Crystal & Case & Method & Remark & Energy cost of removal at the easiest site found, with any ligands abstracted from the surface [eV] \\
\hline
Si(111) with top-site H termination (one H per top Si atom) and 5.2 F per nm² substituted for H & removal of one surface atom as SiF(g), surface unit cell of 1.15 nm² & RPBE//r2SCAN+rVV10 & not checked against measurements; an upper bound & 5.10 \\
Si0.5Ge0.5(100)-(2×1) with one H per dimer atom, after substituting Cl for 1.6 H per nm² & removal of one surface atom as SiCl(g), surface unit cell of 1.23 nm² & r2SCAN+rVV10 & not checked against measurements; an upper bound; one random arrangement of the alloy & 5.77 \\
initially bare Cu(100), after adsorbing 15.8 Br per nm² & removal of one surface atom as CuBr(g), 1.01 nm² cell & rev-vdW-DF2//r2SCAN+rVV10 & not checked against measurements; a rebuilt layer, which a real surface needn't reach; an upper bound & 2.39 \\